According to r2SCAN+rVV10, the (331) surface of LiRhGa2 (Fm-3m) has a surface formation energy of 1.30 J m⁻².
At the r2SCAN+rVV10 level, Y2AsSe (001) (P4/mmm, No. 123) shows a surface formation energy of 0.85 J m⁻².
At the DFT-r2SCAN level, a (110)-oriented surface of silver magnesium oxide (AgMg26O27) (I4/mmm, No. 139) shows a surface formation energy of 0.99 J m⁻².
According to r2SCAN+rVV10, Ba2AgO2Br (0001) (R-3m, No. 166) has a surface formation energy of 0.59 J m⁻².
At the DFT-r2SCAN level, a (100)-oriented surface of magnesium nickel oxide (Mg26NiO27) (Fm-3m, No. 225) shows a surface formation energy of 1.08 J m⁻².
According to r2SCAN+rVV10, a (221)-oriented surface of lanthanum lead oxide (La3PbO) (Pm-3m, No. 221) has a surface formation energy of 1.09 J m⁻².
According to r2SCAN+rVV10, Heusler Cu2ZrAl (211) has a surface formation energy of 2.11 J m⁻².
According to DFT-r2SCAN, a (331)-oriented surface of Li-Rh-In compound LiRhIn2 (Fm-3m, No. 225) has a surface formation energy of 0.98 J m⁻².
At the r2SCAN+rVV10 level, Sr2AgO2Br (0001) (R-3m, No. 166) (remark: may be polar) shows a surface formation energy of 1.62 J m⁻².
According to DFT-r2SCAN, a (100)-oriented surface of hafnium silicide (HfSi31) (I-43m, No. 217) (remark: may be polar) has a surface formation energy of 1.40 J m⁻².
At the DFT-r2SCAN level, a (112)-oriented surface of Sc-Au compound ScAu2 (I4/mmm, No. 139) shows a surface formation energy of 1.38 J m⁻².
At the DFT-r2SCAN level, a (102)-oriented surface of Sc-Au compound Sc2Au (Pnma, No. 62) shows a surface formation energy of 1.49 J m⁻².
According to DFT-r2SCAN, the (100) surface of AcMg2Ga2 (P4/mmm) has a surface formation energy of 1.11 J m⁻².
At the DFT-r2SCAN level, a (221)-oriented surface of Sc-Au compound ScAu (Pm-3m, No. 221) shows a surface formation energy of 1.33 J m⁻².
At the DFT-r2SCAN level, a (112)-oriented surface of Y-Ir-Ga compound Y2Ir2Ga (Immm, No. 71) shows a surface formation energy of 1.31 J m⁻².
At the r2SCAN+rVV10 level, a (111)-oriented surface of Au-Hf-Al compound Au2HfAl (Fm-3m, No. 225) (different surface termination) shows a surface formation energy of 1.54 J m⁻².
According to r2SCAN+rVV10, Sr2AuO2I (10-14) (R-3m, No. 166) has a surface formation energy of 0.53 J m⁻².
According to DFT-r2SCAN, a (110)-oriented surface of Sc-Zr-Au compound ScZrAu2 (Pm, No. 6) has a surface formation energy of 1.33 J m⁻².
At the DFT-r2SCAN level, the (331) surface of Heusler LiNi2Ge (Fm-3m) (no spin) shows a surface formation energy of 1.28 J m⁻².
At the r2SCAN+rVV10 level, the (10-14) surface of Sr2AgO2Cl (R-3m) shows a surface formation energy of 0.67 J m⁻².
At the r2SCAN+rVV10 level, Sr2CuO2Br (10-14) (R-3m, No. 166) shows a surface formation energy of 0.63 J m⁻².
According to r2SCAN+rVV10, inverse perovskite La3InO (111) has a surface formation energy of 1.20 J m⁻².
At the r2SCAN+rVV10 level, a (211)-oriented surface of Au-Zr-Al compound Au2ZrAl (Fm-3m, No. 225) shows a surface formation energy of 1.56 J m⁻².
According to r2SCAN+rVV10, a (010)-oriented surface of La-Rh-In compound LaRhIn2 (Cmcm, No. 63) has a surface formation energy of 1.14 J m⁻².
According to r2SCAN+rVV10, the (001) surface of CaCo2Ge2 (I4/mmm) (another cut, no spin) has a surface formation energy of 1.40 J m⁻².
According to r2SCAN+rVV10, the (10-14) surface of β-MoB2 (R-3m) has a surface formation energy of 2.71 J m⁻².
At the DFT-r2SCAN level, a (331)-oriented surface of Li-Sc-Ru compound LiSc2Ru (Fm-3m, No. 225) shows a surface formation energy of 1.41 J m⁻².
According to r2SCAN+rVV10, SrGaGeH (0001) (P3m1, No. 156) (remark: may be polar) has a surface formation energy of 0.83 J m⁻².
At the r2SCAN+rVV10 level, La2SbSe (110) (P4/mmm, No. 123) shows a surface formation energy of 0.65 J m⁻².
At the r2SCAN+rVV10 level, nickel (100) (Fm-3m, No. 225) shows a surface formation energy of 2.91 J m⁻². As measured, Ni (Fm-3m) has a mean surface energy of 1.82 J/m².
At the DFT-r2SCAN level, the (211) surface of Si31P (I-43m) shows a surface formation energy of 1.47 J m⁻².
According to r2SCAN+rVV10, the (11-20) surface of SrAlGeH (P3m1) has a surface formation energy of 1.10 J m⁻².